First-principles data

r²SCAN gives La6Ge2VS14 [P3] a V 3d PDOS per atom integrated over occupied states of 3.7, a vanadium 3d band centre (filled states only, valence band top at zero) of -0.99 eV, a S 3p PDOS per atom integrated over occupied states of 4.6 and a sulfur 3p band centre (filled states only, valence band top at zero) of -3.07 eV.
r²SCAN predicts that MgHf3Co8 [P3m1] has a Hf 5d PDOS per atom integrated over occupied states of 3.3, a mean energy of the filled hafnium 5d states measured from the Fermi level of -2.74 eV, a Co 3d PDOS per atom integrated over occupied states of 7.8 and a mean energy of the filled cobalt 3d states measured from the Fermi level of -2.64 eV.
r²SCAN gives BaNiRhAs2 [I-4m2] a Ba 5p PDOS per atom integrated over occupied states of 6.0, a mean energy of the filled barium 5p states measured from the Fermi level of -14.05 eV, a Ni 3d PDOS per atom integrated over occupied states of 8.9, a mean energy of the filled nickel 3d states measured from the Fermi level of -2.06 eV, a Rh 4d PDOS per atom integrated over occupied states of 8.4 and a mean energy of the filled rhodium 4d states measured from the Fermi level of -3.16 eV.
r²SCAN predicts that CrPd6Au5 [P2/m] has a Cr 3d PDOS per atom integrated over occupied states of 4.8, a mean energy of the filled chromium 3d states measured from the Fermi level of -1.60 eV, a Pd 4d PDOS per atom integrated over occupied states of 9.4, a mean energy of the filled palladium 4d states measured from the Fermi level of -2.23 eV, an Au 5d PDOS per atom integrated over occupied states of 9.7 and a mean energy of the filled gold 5d states measured from the Fermi level of -4.10 eV.
r2SCAN+rVV10 predicts that LiGeSbF6 [P3] has a Ge 4s PDOS per atom integrated over occupied states of 1.7, a germanium 4s band centre (filled states only, valence band top at zero) of -3.26 eV, a Ge 4p PDOS per atom integrated over occupied states of 1.0, a germanium 4p band centre (filled states only, valence band top at zero) of -3.09 eV, a Sb 5s PDOS per atom integrated over occupied states of 1.6 and an antimony 5s band centre (filled states only, valence band top at zero) of -5.80 eV.
r²SCAN gives CaInSn4 [Cmmm] a Sn 5p PDOS per atom integrated over occupied states of 2.5 and a mean energy of the filled tin 5p states measured from the Fermi level of -3.05 eV.
r2SCAN+rVV10 predicts that Cs2Ag2ZrTe4 [C222] has a Cs 5p PDOS per atom integrated over occupied states of 6.0, a cesium 5p band centre (filled states only, valence band top at zero) of -8.67 eV, an Ag 4d PDOS per atom integrated over occupied states of 9.9, a silver 4d band centre (filled states only, valence band top at zero) of -3.94 eV, a Zr 4d PDOS per atom integrated over occupied states of 3.0 and a zirconium 4d band centre (filled states only, valence band top at zero) of -2.01 eV.
r²SCAN gives Zr7Rh2Pt2 [Imm2] a Zr 4d PDOS per atom integrated over occupied states of 3.0, a mean energy of the filled zirconium 4d states measured from the Fermi level of -2.07 eV, a Rh 4d PDOS per atom integrated over occupied states of 8.3, a mean energy of the filled rhodium 4d states measured from the Fermi level of -3.28 eV, a Pt 5d PDOS per atom integrated over occupied states of 8.8 and a mean energy of the filled platinum 5d states measured from the Fermi level of -4.19 eV.
r²SCAN gives Ti5VC3 [C2/m] a Ti 3d PDOS per atom integrated over occupied states of 2.8, a mean energy of the filled titanium 3d states measured from the Fermi level of -1.92 eV, a V 3d PDOS per atom integrated over occupied states of 3.8, a mean energy of the filled vanadium 3d states measured from the Fermi level of -1.82 eV, a C 2p PDOS per atom integrated over occupied states of 3.4 and a mean energy of the filled carbon 2p states measured from the Fermi level of -3.52 eV.
r²SCAN predicts that Zr4CoGa12 [Im-3m] has a Ga 4p PDOS per atom integrated over occupied states of 2.1 and a mean energy of the filled gallium 4p states measured from the Fermi level of -4.32 eV.
r²SCAN predicts that Sr2ScTiO6 [C2/m] has a Sc 3d PDOS per atom integrated over occupied states of 1.3, a mean energy of the filled scandium 3d states measured from the Fermi level of -2.45 eV, a Ti 3d PDOS per atom integrated over occupied states of 2.0, a mean energy of the filled titanium 3d states measured from the Fermi level of -2.96 eV, an O 2p PDOS per atom integrated over occupied states of 5.0 and a mean energy of the filled oxygen 2p states measured from the Fermi level of -1.84 eV.
r2SCAN+rVV10 gives CsYP2Se7 [C2] a Cs 5p PDOS per atom integrated over occupied states of 6.0, a cesium 5p band centre (filled states only, valence band top at zero) of -7.73 eV, an Y 4d PDOS per atom integrated over occupied states of 1.7, a P 3p PDOS per atom integrated over occupied states of 2.9, a Se 4p PDOS per atom integrated over occupied states of 4.5 and a selenium 4p band centre (filled states only, valence band top at zero) of -1.99 eV.